Within DFT-r2SCAN, amorphous 91SiO2-9TiO2 (mol%) (remark: a learned potential made the glass) is found to have a calculated gap with tail states of 4.41 eV.
non-crystalline Al21.3Si9.9Y6.8O62 was studied in DFT-HSE06 (remark: a learned potential made the glass), where its calculated gap with tail states equals 5.20 eV.
non-crystalline Si27.6La6.9O65.5 was studied in DFT-HSE06 (remark: a learned potential made the glass), where its calculated gap with tail states equals 5.70 eV.
Within DFT-r2SCAN, non-crystalline Si–Y–Ti–O–N (23 at.% Si, 13.1 at.% Y, 2.3 at.% Ti, 44.4 at.% O and 17.3 at.% N) (remark: a learned potential made the glass) is found to have a calculated gap with tail states of 2.54 eV.
non-crystalline Si–Mg–O–N (27.8 at.% Si, 10.8 at.% Mg, 51.6 at.% O and 9.8 at.% N) was studied in DFT-HSE06 (remark: a learned potential made the glass), where its calculated gap with tail states equals 4.54 eV.
Within DFT-HSE06, amorphous Si44Mg36Al20 oxide (remark: a learned potential made the glass) is found to have a calculated gap with tail states of 5.32 eV.
Within DFT-HSE06, non-crystalline Si–Ti–O–N (33.2 at.% Si, 3.7 at.% Ti, 41.6 at.% O and 21.5 at.% N) (remark: a learned potential made the glass) is found to have a calculated gap with tail states of 2.70 eV.
Within DFT-r2SCAN, amorphous Ta45Si35Y20 oxynitride with 40% N (remark: a learned potential made the glass) is found to have a calculated gap with tail states of 2.70 eV.
Within DFT-HSE06, non-crystalline Si–Al–Ta–O–N (18.9 at.% Si, 8.4 at.% Al, 7.7 at.% Ta, 55.2 at.% O and 9.7 at.% N) (remark: a learned potential made the glass) is found to have a calculated gap with tail states of 3.74 eV.
Within DFT-HSE06, non-crystalline Ta–Si–Y–O–N (16.1 at.% Ta, 14.3 at.% Si, 5.4 at.% Y, 38.5 at.% O and 25.7 at.% N) (remark: a learned potential made the glass) is found to have a calculated gap with tail states of 3.45 eV.
amorphous La65Si35 oxide was studied in DFT-HSE06 (remark: a learned potential made the glass), where its calculated gap with tail states equals 5.37 eV.
non-crystalline Si–La–O–N (26.4 at.% Si, 10.3 at.% La, 53.1 at.% O and 10.1 at.% N) was studied in DFT-HSE06 (remark: a learned potential made the glass), where its calculated gap with tail states equals 4.96 eV.
Within DFT-HSE06, non-crystalline Y13.5Si13.1Al10.8O62.6 (remark: a learned potential made the glass) is found to have a calculated gap with tail states of 5.68 eV.
amorphous Si70La30 oxide was studied in DFT-HSE06 (remark: a learned potential made the glass), where its calculated gap with tail states equals 5.97 eV.
non-crystalline Si20.1La15.8O64 was studied in DFT-HSE06 (remark: a learned potential made the glass), where its calculated gap with tail states equals 5.75 eV.
Within DFT-r2SCAN, non-crystalline Al12.3Ta12.3La10.5O64.9 (remark: a learned potential made the glass) is found to have a calculated gap with tail states of 4.07 eV.
amorphous Si35Mg29Ta24Al12 oxynitride with 40% N was studied in DFT-HSE06 (remark: a learned potential made the glass), where its calculated gap with tail states equals 3.70 eV.
amorphous 95SiO2-5TiO2 (mol%) was studied in DFT-HSE06 (remark: a learned potential made the glass), where its calculated gap with tail states equals 5.72 eV.
Within DFT-HSE06, non-crystalline Al–Si–Y–O–N (18.6 at.% Al, 13.9 at.% Si, 7.1 at.% Y, 48.3 at.% O and 12.1 at.% N) (remark: a learned potential made the glass) is found to have a calculated gap with tail states of 4.63 eV.
non-crystalline Al12.9La12.9Ta10.1O64 was studied in DFT-HSE06 (remark: a learned potential made the glass), where its calculated gap with tail states equals 5.17 eV.
non-crystalline Si–La–Al–O–N (16.1 at.% Si, 11.8 at.% La, 11.4 at.% Al, 48.6 at.% O and 12.2 at.% N) was studied in DFT-HSE06 (remark: a learned potential made the glass), where its calculated gap with tail states equals 4.38 eV.
Within DFT-HSE06, non-crystalline Si21.4La10.7Al3.6O64.3 (remark: a learned potential made the glass) is found to have a calculated gap with tail states of 5.77 eV.
Within DFT-r2SCAN, non-crystalline Al25.9Mg11.9Ta3.3O58.9 (remark: a learned potential made the glass) is found to have a calculated gap with tail states of 3.88 eV.
Within DFT-r2SCAN, non-crystalline Al17.6Si13.1Sc6.7O62.6 (remark: a learned potential made the glass) is found to have a calculated gap with tail states of 4.07 eV.
Within DFT-HSE06, non-crystalline Al18.3Si6.6Y6.6Ta5.1O63.4 (remark: a learned potential made the glass) is found to have a calculated gap with tail states of 5.29 eV.
Within DFT-r2SCAN, non-crystalline Si–La–O–N (24.1 at.% Si, 13.6 at.% La, 49.9 at.% O and 12.5 at.% N) (remark: a learned potential made the glass) is found to have a calculated gap with tail states of 3.35 eV.
Within DFT-HSE06, non-crystalline Al18.3La6.6Si6.6Ta5.1O63.4 (remark: a learned potential made the glass) is found to have a calculated gap with tail states of 5.34 eV.
Within DFT-HSE06, non-crystalline Si11.6Ta11.6La9.9O66.9 (remark: a learned potential made the glass) is found to have a calculated gap with tail states of 5.22 eV.